DFT results

[PET-MAD-S 1.6 (machine-learned potential)] Sn2InAg7Au2 [Amm2, orthorhombic]: modulus of rigidity (Hill average) = 15.16 GPa, Young's modulus E in the Hill approximation = 42.68 GPa, highest Γ-point phonon frequency of the simulation cell = 160.1 1/cm, energy of mixing ΔE_mix (reference states: Au2Ag7Sn3 and Au2Ag7In3, both in space group Amm2) = 4.773 meV/atom, isotropic Poisson ratio (VRH) = 0.407, isotropic aggregate VP = 3.002 km s⁻¹